Q: What does PET-OMat-S (machine-learned potential) give for a neutral Sc vacancy (next to 2 In and 10 Sc) in Sc7In in Fm-3m (32-atom cell, Sc-rich)?
A: The energy of formation is 1.66 eV.

Task: estimate the PET-OMat-S (machine-learned potential) result for a neutral Zn$_{Te}$ center (site 2 of 6) in ordered Cd$_{0.375}$Zn$_{0.625}$Te in Pmm2 (supercell size: 32 atoms, reference: pure elements).
Answer: energy of formation 2.97 eV

Q: What does BEEF-vdW give for a neutral V$_{In}$ center (next to 3 Ag, 6 In, 1 Ni and 1 Pd) in PdNi$_{2}$Ag$_{3}$In$_{9}$ in P3m1 (supercell size: 45 atoms, reference: pure elements) (remark: doubtful: it includes the strain energy of another functional's geometry)?
A: The energy of formation is 0.36 eV.

Q: What does PET-OMat-S (machine-learned potential) give for a neutral V$_{Hf}$ center (15-fold site) in Hf$_{5}$IrNi$_{2}$ in Fmmm (supercell size: 32 atoms, reference: pure elements)?
A: The energy of formation is 2.44 eV.

Task: estimate the HSE06 result for a neutral V$_{Pb}$ center in Sr$_{2}$PbGe$_{2}$ in Cmmm (supercell size: 30 atoms, reference: pure elements) (remark: doubtful: it includes the strain energy of another functional's geometry).
Answer: energy of formation 0.99 eV

Task: estimate the GAM result for a neutral Ga$_{Fe}$ center in Fe$_{2}$NiGa in P4/mmm (supercell size: 32 atoms, reference: pure elements) (remark: doubtful: it includes the strain energy of another functional's geometry).
Answer: energy of formation -0.23 eV

Task: estimate the PET-OMat-S (machine-learned potential) result for a neutral S$_{Pt}$ center (site 2 of 2) in HfSn$_{2}$Pt$_{2}$S$_{10}$ in P3m1 (supercell size: 45 atoms, reference: pure elements) (remark: doubtful: it includes the strain energy of another functional's geometry).
Answer: energy of formation 2.82 eV

Task: estimate the MACE-MPA-0+D3(BJ) (machine-learned potential) result for a neutral V$_{Sb}$ center in ordered BiSbSe$_{0.5}$Te$_{2.5}$ in C2/m (supercell size: 40 atoms, reference: pure elements).
Answer: energy of formation 1.13 eV

Q: What does BLYP give for a neutral V$_{O}$ center in CaRu$_{2}$O$_{6}$ in P$\bar{3}$1m (supercell size: 27 atoms, reference: pure elements) (remark: doubtful: it includes the strain energy of another functional's geometry)?
A: The energy of formation is 2.57 eV.

Task: estimate the PBEsol result for a neutral V$_{Pd}$ center in La$_{5}$Pd$_{2}$Au in I4/mcm (supercell size: 32 atoms, reference: pure elements).
Answer: energy of formation 2.14 eV

Q: What does HSE06 give for a neutral I vacancy (site 3 of 3) in Zn3SbI3 in Pm (28-atom cell, from the pure elements) (remark: doubtful: it includes the strain energy of another functional's geometry)?
A: The energy of formation is 3.70 eV.

Q: What does HSE06 give for a neutral Ti$_{Th}$ center in ThZrTiO$_{6}$ in Cm (supercell size: 36 atoms, reference: pure elements)?
A: The energy of formation is 4.12 eV.

Task: estimate the PBEsol result for a neutral V$_{Pt}$ center in PtSeTe in P2$_{1}$/m (supercell size: 24 atoms, reference: pure elements).
Answer: energy of formation 1.94 eV

Task: estimate the HSE06 result for a neutral V$_{Sn}$ center in Ca$_{3}$Sn in P6$_{3}$/m (Ca-rich limit, 24-atom supercell) (remark: doubtful: it includes the strain energy of another functional's geometry).
Answer: energy of formation 1.52 eV

Q: What does r2SCAN+rVV10 give for a neutral S$_{Mo}$ center (next to 5 S and 1 Se) in ordered MoS$_{1.2}$Se$_{0.8}$ in Cm (supercell size: 30 atoms, reference: pure elements)?
A: The energy of formation is 6.14 eV.

Q: What does PET-OMat-S (machine-learned potential) give for a neutral V$_{Cu}$ center in Ni$_{9}$CuSi$_{2}$ in P4/mmm (supercell size: 48 atoms, reference: pure elements)?
A: The energy of formation is 1.58 eV.